Crystal	Symmetry	Functional	Result	lab value
N₂SY₂Zn	R3̄m	r²SCAN	density 4.62 g/cm^3; cohesive energy per atom 5.32 eV per atom	-
F₅LiTe	I4	r²SCAN	density 3.48 g/cm^3; formation energy ΔE_cp relative to the most competing phases 23 meV/atom; cohesive energy per atom 3.68 eV per atom	-
AlF₂NaO₃Te	P2₁/c	r²SCAN	density 3.90 g/cm^3; formation energy ΔE_cp relative to the most competing phases 101 meV/atom; cohesive energy per atom 4.56 eV per atom	-
BaTlGeH	P3m1	PBEsol	density 7.09 g/cm^3	-
Ca₂INb₃O₆	P3̄c1	r²SCAN	density 4.53 g/cm^3; cohesive energy per atom 6.18 eV per atom	-
CsGa₃	I4̄m2	r²SCAN	density 5.45 g/cm^3; formation energy ΔE_cp relative to the most competing phases -39 meV/atom; cohesive energy per atom 2.53 eV per atom	-
Ag₃Pd₂Sr	Amm2	r²SCAN	density 8.53 g/cm^3; formation energy ΔE_cp relative to the most competing phases -11 meV/atom; Fermi-level density of states 0.27 per eV per atom	-
C₂I₂O₆Pb₂	P2₁/c	r2SCAN+rVV10	density 5.62 g/cm^3; formation energy ΔE_cp relative to the most competing phases 77 meV/atom; cohesive energy per atom 4.67 eV per atom	-
BrN₄Rb	I4/mmm	r2SCAN+rVV10	density 2.42 g/cm^3; formation energy ΔE_cp relative to the most competing phases 59 meV/atom; cohesive energy per atom 4.22 eV per atom	-
CClLa₂N₃	Cmmm	r²SCAN	density 4.77 g/cm^3; formation energy ΔE_cp relative to the most competing phases -96 meV/atom; cohesive energy per atom 6.05 eV per atom	-
CuNi₂Si₆Tb	Cmcm	r²SCAN	density 5.83 g/cm^3; Fermi-level density of states 0.195 per eV per atom	-
HfZnAl2	P42/mmc	r²SCAN	density 7.57 g/cm^3; cohesive energy per atom 4.18 eV per atom; Fermi-level density of states 0.228 per eV per atom	-
NbTa₂	P3̄m1	r²SCAN	density 13.95 g/cm^3; formation energy ΔE_cp relative to the most competing phases 0 meV/atom; cohesive energy per atom 7.46 eV per atom; Fermi-level density of states 1.19 per eV per atom	-
ClLi	Pnma	r²SCAN	density 1.69 g/cm^3; formation energy ΔE_cp relative to the most competing phases 14 meV/atom; cohesive energy per atom 3.49 eV per atom	ClLi (Fm-3m): cohesive energy 3.4 eV per atom; ClLi (rock salt, Fm-3m): density 2.068 g/cm³ (295 K, X-ray density)
CN₄V₅	R3m	r²SCAN	density 6.21 g/cm^3; formation energy ΔE_cp relative to the most competing phases 61 meV/atom; cohesive energy per atom 6.16 eV per atom; Fermi-level density of states 0.25 per eV per atom	-
In₂Ni₂Tl	P3̄m1	r²SCAN	density 10.12 g/cm^3; cohesive energy per atom 3.29 eV per atom; Fermi-level density of states 0.336 per eV per atom	-
MgTi2CN2	Immm	r²SCAN	density 4.45 g/cm^3; formation energy ΔE_cp relative to the most competing phases 123 meV/atom; cohesive energy per atom 5.97 eV per atom; Fermi-level density of states 0.07 per eV per atom	-
GaInTe₄Zn	I4̄	r2SCAN+rVV10	density 5.64 g/cm^3; formation energy ΔE_cp relative to the most competing phases 4 meV/atom; cohesive energy per atom 2.94 eV per atom	-
CsLiPb₂Te₃	R3m	r²SCAN	density 6.08 g/cm^3; formation energy ΔE_cp relative to the most competing phases 18 meV/atom; cohesive energy per atom 2.91 eV per atom	-
NaSnF3	P63mc	r²SCAN	density 3.73 g/cm^3; formation energy ΔE_cp relative to the most competing phases 44 meV/atom; cohesive energy per atom 4.01 eV per atom	-
AsHgK	P6₃/mmc	r²SCAN	density 5.83 g/cm^3; formation energy ΔE_cp relative to the most competing phases -43 meV/atom; cohesive energy per atom 1.85 eV per atom; Fermi-level density of states 0.03 per eV per atom	-
HfHg	P4/nmm	r²SCAN	density 14.69 g/cm^3; formation energy ΔE_cp relative to the most competing phases 42 meV/atom; cohesive energy per atom 3.50 eV per atom; Fermi-level density of states 0.69 per eV per atom	-
Se	C2/m	rev-vdW-DF2	density 5.46 g/cm^3; Fermi-level density of states 0.015 per eV per atom	Se (hexagonal, P3121): density 4.8 g/cm³ (300 K)
NaHfReH6	F-43m	r²SCAN	density 8.59 g/cm^3; formation energy ΔE_cp relative to the most competing phases 11 meV/atom; cohesive energy per atom 3.56 eV per atom	-
PbReO4Cl	Pmn21	r2SCAN+rVV10	density 7.04 g/cm^3; formation energy ΔE_cp relative to the most competing phases -13 meV/atom; cohesive energy per atom 5.11 eV per atom	-
CCaO₃	Ama2	r²SCAN	density 2.71 g/cm^3; formation energy ΔE_cp relative to the most competing phases 46 meV/atom; cohesive energy per atom 6.03 eV per atom	CCaO3 (R-3c): cohesive energy 2849.3 kJ/mol (298 K, enthalpy of atomisation at 298.15 K); CCaO3 (trigonal (marble), R-3c): density 2.71 g/cm³
F₃InSn	Cm	rev-vdW-DF2	density 4.64 g/cm^3; formation energy ΔE_cp relative to the most competing phases 27 meV/atom	-
Cs₂F₂HI₃	C2/m	rev-vdW-DF2	density 4.23 g/cm^3; formation energy ΔE_cp relative to the most competing phases 67 meV/atom	-
CuInSnTe4	I-4	r2SCAN+rVV10	density 5.90 g/cm^3; formation energy ΔE_cp relative to the most competing phases 16 meV/atom; cohesive energy per atom 3.15 eV per atom	-
Na2Te2O7	Imma	r2SCAN+rVV10	density 5.06 g/cm^3; formation energy ΔE_cp relative to the most competing phases -52 meV/atom; cohesive energy per atom 3.91 eV per atom	-
Na2Ni2GeSi	P4mm	PBEsol	density 4.11 g/cm^3; Fermi-level density of states 0.35 per eV per atom	-
ZrCl2	C2/m	r2SCAN+rVV10	density 4.03 g/cm^3; formation energy ΔE_cp relative to the most competing phases 46 meV/atom; cohesive energy per atom 4.86 eV per atom	-